With r2SCAN, we obtain for Sc6MgRh5 (Immm) a real relative permittivity (n² − k²) at 633 nm of -2.9 and an ε_2 at 633 nm of 10.
Calculations on monoclinic C₅H₈BrCuF₂NO₂ (P2₁/m) with r2SCAN+rVV10 shifted to the HSE06 gap yield a refractive index n_b at 589 nm of 1.51, a n at 589 nm along the indicatrix axis 16° from the crystallographic c axis of 1.72 and a refractive index for 589 nm light polarised at an angle of 31° to the a-axis of 1.82.
Calculations on tetragonal yttrium nickel telluride (Y₅Ni₂Te) (I4/mcm) with r2SCAN yield an Y 4d partial density of states at the Fermi level per eV per Y atom of 0.83, a Ni 3d partial density of states at the Fermi level per eV per Ni atom of 0.33, a Te 5s partial density of states at the Fermi level per eV per Te atom of 0.030 and a Te 5p partial density of states at the Fermi level per eV per Te atom of 0.11.
With r2SCAN, we obtain for Fe6GaGe (P-6m2) a closest Fe–Fe contact distance of 2.48 angstrom, a nearest-neighbour Fe–Ga distance of 2.58 angstrom and a nearest-neighbour Fe–Ge distance of 2.58 angstrom.
With r2SCAN, we obtain for Hf3Zn7Al2 (R-3m) (remark: metallic, and in good metals electrons carry most of the heat) a K/G of 1.60, a longitudinal elastic wave velocity (v_l) of 4.87 km/s, a shear wave velocity of 2.84 km/s, an average sound velocity of 3.15 km/s, a Θ_D of 374 K and a minimum lattice thermal conductivity κ_min of 0.93 W/m-K.
With r2SCAN, we obtain for cubic intermetallic MgHfCu₂ (Fm3̄m) (remark: metallic, and in good metals electrons carry most of the heat) a K/G of 1.98, a longitudinal elastic wave velocity (v_l) of 4.71 km/s, a shear wave velocity of 2.59 km/s, an average sound velocity of 2.89 km/s, a Θ_D of 344 K and a minimum lattice thermal conductivity κ_min of 0.88 W/m-K.
With r2SCAN, we obtain for cubic cesium nickel cadmium hydride (Cs₂NiCdH₆) (Fm3̄m) an enthalpy of formation of -0.2 eV/atom.
Calculations on tetragonal intermetallic VCoIr₂ (P4/mmm) with r2SCAN yield a mean Bader charge on vanadium atoms of 1.35 e, a mean Bader charge on cobalt atoms of 0.21 e and a mean Bader charge on iridium atoms of -0.78 e.
Calculations on monoclinic As₂Bi₃La₆Te (C2/m) with r2SCAN+rVV10 yield a nearest-neighbour La–As distance of 3.10 angstrom, a nearest-neighbour La–Bi distance of 3.21 angstrom and a nearest-neighbour La–Te distance of 3.25 angstrom.
Calculations on orthorhombic intermetallic La₃Zn₃Ga₂ (Cmcm) with r2SCAN yield a L* of 81, a CIELAB red-green coordinate a* of -1, a CIELAB b* of 0.00 and a C* value in CIELAB color space of 1.
Calculations on monoclinic hafnium nickel arsenide (Hf₃Ni₇As₄) (C2/m) with r2SCAN yield a calculated energy band gap of 0.0 eV.
Calculations on monoclinic AuClHRb₃ (P2₁/m) with r2SCAN+rVV10 yield a calculated energy band gap of 2.5 eV.
With r2SCAN, we obtain for orthorhombic intermetallic Ag₃Zn₁₃ (Amm2) an ε″ (interband, 3 eV) of 6.3 and an ε″ (interband, 5 eV) of 2.3.
With r2SCAN+U, we obtain for Co3(AsO4)2 (P21/c) a C46 of 6.5 GPa.
Calculations on tetragonal Cu₁₀S₁₃Sb₄Zn₂ (I4̄2m) with r2SCAN yield an E_above_hull of 57 meV atom⁻¹, a cohesive energy of 3.47 eV/atom, a calculated density of 4.97 g cm⁻³ and a ΔE_f with SOC of -0.350 eV/atom.
With r2SCAN shifted to the HSE06 gap, we obtain for monoclinic barium indium oxide (BaIn₂O₄) (P2₁/m) a refractive index n_b at 589 nm of 1.95, a n(589 nm, E ⊥ ab) of 1.97 and an index of refraction along a at a wavelength of 589 nm of 1.98.
With r2SCAN+rVV10, we obtain for triclinic C₁₂H₁₀I₃N₂Sb (P1̄) a per-atom electron population of the occupied N(2p) states of 3.5, a mean energy of the filled nitrogen 2p states measured from the valence band edge of -5.33 eV, a per-atom electron population of the occupied H(1s) states of 0.7, a mean energy of the filled hydrogen 1s states measured from the valence band edge of -6.52 eV, a per-atom electron population of the occupied C(2p) states of 2.7 and a mean energy of the filled carbon 2p states measured from the valence band edge of -5.55 eV.
Calculations on NaFeCl14 (P1) with r2SCAN+rVV10 yield a per-atom electron population of the occupied Fe(3d) states of 6.0, a mean energy of the filled iron 3d states measured from the valence band edge of -3.99 eV, a per-atom electron population of the occupied Cl(3p) states of 5.1 and a mean energy of the filled chlorine 3p states measured from the valence band edge of -2.24 eV.
With r2SCAN+rVV10, we obtain for monoclinic cesium promethium thulium telluride (Cs₃Pm₂TmTe₆) (C2/m) a mean atomic volume of 40 Å³/atom.
With r2SCAN, we obtain for cubic intermetallic Ba₂Sr₆PdPt (Fm3̄m) a net spin moment of 0.1 μB per atom.
With r2SCAN, we obtain for orthorhombic magnesium platinum antimonide (Mg₂Pt₅Sb) (Pbam) a free-carrier plasma energy without interband screening of 3.49 eV, a minimum unscreened plasma energy over polarizations of 3.20 eV, a lowest plasmon energy of 18.38 eV, a localised surface plasmon Q factor (−ε_1/ε_2) for 633 nm light of 0.31, an α_s (opaque sample) of 37 % and a daylight transmission at 10 nm thickness of 16 %.
With r2SCAN, we obtain for cubic intermetallic LaCu₄Zn (F4̄3m) a calculated energy band gap of 0.0 eV.
With r2SCAN, we obtain for orthorhombic intermetallic GaAl₂ (Fddd) a R(450 nm) of 92 %, a R(550 nm) of 92 %, a R(633 nm) of 91 % and a R(650 nm) of 91 %.
Calculations on LaY4P5 (Immm) with r2SCAN yield a La 5d partial density of states at the Fermi level per eV per La atom of 0.069, a La 4f partial density of states at the Fermi level per eV per La atom of 0.018, an Y 4d partial density of states at the Fermi level per eV per Y atom of 0.055 and a P 3p partial density of states at the Fermi level per eV per P atom of 0.065.
With r2SCAN+rVV10 shifted to the HSE06 gap, we obtain for orthorhombic tantalum rhodium sulfide (TaRhS₄) (Pmn2₁) an index of refraction along a at a wavelength of 589 nm of 3.18, a refractive index n_b at 589 nm of 4.05 and a real part of the refractive index for E ∥ c at 589 nm of 3.23.
Calculations on cubic intermetallic La₄IrIn (F4̄3m) with r2SCAN yield a G of 17.7 GPa, an elastic modulus of 47.7 GPa, a Poisson's ratio of 0.35, a calculated density of 7.79 g cm⁻³, a bulk modulus B of 52.8 GPa and a universal anisotropy index A^U of 0.08.
Calculations on YMg2Au2 (P21/m) with r2SCAN yield a real relative permittivity (n² − k²) at 633 nm of -8.9 and an ε_2 at 633 nm of 13.
Calculations on cubic lithium lutetium palladium silicide (LiLuPdSi) (F4̄3m) with r2SCAN shifted to the HSE06 gap yield a direct-transition absorption coefficient α(589 nm) of 36 per μm and an ideal solar cell efficiency for a 0.5 μm thick absorber with direct absorption only of 14.9 %.
With HSE06, we obtain for cubic sodium thallium chromium fluoride (NaTl₂CrF₆) (Fm3̄m) a calculated smallest direct gap of 4.73 eV and a calculated band gap including spin-orbit coupling of 4.63 eV.
Calculations on Sr2PtZn2 (C2/m) with r2SCAN yield a real relative permittivity (n² − k²) at 633 nm of -3.3 and an ε_2 at 633 nm of 11.
With r2SCAN+rVV10, we obtain for orthorhombic intermetallic Ba₃PdBi₂ (Pnma) a hole effective mass along the b axis of 0.19 m0, a m_h* (∥ c) of 2.4 m0 and a hole effective mass along a of 2.5 m0.
Calculations on tetragonal intermetallic Ni₃In (I4/mmm) with r2SCAN yield a Ni 3d partial density of states at the Fermi level per eV per Ni atom of 1.04, an In 5s partial density of states at the Fermi level per eV per In atom of 0.032 and an In 5p partial density of states at the Fermi level per eV per In atom of 0.20.